AlF adsorbate on Ir(111); rev-vdW-DF2; zero-point energy change on adsorption: 0.05 eV; net Bader charge on the adsorbate: 1.28 e; work function change on adsorption (one adsorbate per 1.03 nm²): 0.33 eV; highest harmonic wavenumber of the adsorbate: 848 cm-1
SiCl3N(CH3)2 adspecies on the Si termination of TaSi2(10-12); rev-vdW-DF2; zero-point energy change on adsorption: 0.02 eV; net Bader charge on the adsorbate: 0.02 e; work function change on adsorption (one adsorbate per 1.53 nm²): -0.40 eV; highest harmonic wavenumber of the adsorbate: 3034 cm-1
N2 adsorbate on Cu(111); rev-vdW-DF2; zero-point energy change on adsorption: 0.02 eV; net Bader charge on the adsorbate: -0.02 e; work function change on adsorption (one adsorbate per 0.9 nm²): -0.05 eV; highest harmonic wavenumber of the adsorbate: 2346 cm-1
Mo(PF3)6 adsorbate on the mixed molybdenum/nitrogen termination of beta-Mo2N(001); rev-vdW-DF2; zero-point energy change on adsorption: 0.01 eV; net Bader charge on the adsorbate: -0.17 e; work function change on adsorption (one adsorbate per 1.62 nm²): -0.41 eV; highest harmonic wavenumber of the adsorbate: 903 cm-1
Ti(N(CH3)2)4 adsorbed on Si-terminated C54-TiSi2(111); rev-vdW-DF2; zero-point energy change on adsorption: 0.16 eV; net Bader charge on the adsorbate: -0.59 e; work function change on adsorption (one adsorbate per 1.82 nm²): -1.10 eV; highest harmonic wavenumber of the adsorbate: 3033 cm-1
CH3NCNCH3 adspecies on the Si termination of CoSi2(111); rev-vdW-DF2; zero-point energy change on adsorption: 0.07 eV; net Bader charge on the adsorbate: -1.24 e; work function change on adsorption (one adsorbate per 1.12 nm²): -1.02 eV; highest harmonic wavenumber of the adsorbate: 3034 cm-1
CO2 adspecies on the Si termination of NbSi2(10-12); rev-vdW-DF2 (remark: the surface itself rearranges; some starts fell apart, so it may be short-lived); zero-point energy change on adsorption: -0.01 eV; net Bader charge on the adsorbate: -1.31 e; work function change on adsorption (one adsorbate per 1.53 nm²): 0.23 eV; highest harmonic wavenumber of the adsorbate: 1730 cm-1
H2O adsorbate on Ru(10-11); rev-vdW-DF2; zero-point energy change on adsorption: 0.07 eV; net Bader charge on the adsorbate: 0.04 e; work function change on adsorption (one adsorbate per 0.93 nm²): -0.58 eV; highest harmonic wavenumber of the adsorbate: 3639 cm-1
CH2CHCHCH2 adsorbed on N/Ti-terminated TiN(100); rev-vdW-DF2; zero-point energy change on adsorption: -0.01 eV; net Bader charge on the adsorbate: -0.94 e; work function change on adsorption (one adsorbate per 1.07 nm²): 0.62 eV; highest harmonic wavenumber of the adsorbate: 3024 cm-1
H2 adsorbate on Rh(111); rev-vdW-DF2; zero-point energy change on adsorption: 0.07 eV; net Bader charge on the adsorbate: 0.02 e; work function change on adsorption (one adsorbate per 1.01 nm²): -0.20 eV; highest harmonic wavenumber of the adsorbate: 2208 cm-1
BHI2 adsorbate on Mo(321); rev-vdW-DF2 (remark: some starts fell apart, so it may be short-lived); zero-point energy change on adsorption: 0 eV; net Bader charge on the adsorbate: -0.15 e; work function change on adsorption (one adsorbate per 1.11 nm²): -0.41 eV; highest harmonic wavenumber of the adsorbate: 2629 cm-1
CH3CHCH2/RuSi(110) (CsCl-type, Ru/Si-terminated); rev-vdW-DF2; zero-point energy change on adsorption: 0.05 eV; net Bader charge on the adsorbate: -0.08 e; work function change on adsorption (one adsorbate per 0.97 nm²): -0.62 eV; highest harmonic wavenumber of the adsorbate: 3093 cm-1
adsorbed MoOCl2 on silicon-terminated MoSi2(10-11) (hexagonal polymorph); rev-vdW-DF2; zero-point energy change on adsorption: 0.04 eV; net Bader charge on the adsorbate: -1.49 e; work function change on adsorption (one adsorbate per 1.07 nm²): 0.35 eV; highest harmonic wavenumber of the adsorbate: 615 cm-1
O2 adsorbed on Co/Si-terminated CoSi(100); rev-vdW-DF2 (remark: some starts fell apart, so it may be short-lived); zero-point energy change on adsorption: 0.05 eV; net Bader charge on the adsorbate: -1.23 e; work function change on adsorption (one adsorbate per 1.17 nm²): 0.49 eV; highest harmonic wavenumber of the adsorbate: 659 cm-1
CH2CO adsorbed on W(110); rev-vdW-DF2; zero-point energy change on adsorption: 0.06 eV; net Bader charge on the adsorbate: -1.25 e; work function change on adsorption (one adsorbate per 1.14 nm²): -0.13 eV; highest harmonic wavenumber of the adsorbate: 3102 cm-1
PF3 on Ni-terminated δ-Ni2Si(100), indexed with b < a < c; rev-vdW-DF2; zero-point energy change on adsorption: 0.05 eV; net Bader charge on the adsorbate: -0.02 e; work function change on adsorption (one adsorbate per 1.05 nm²): 0.23 eV; highest harmonic wavenumber of the adsorbate: 824 cm-1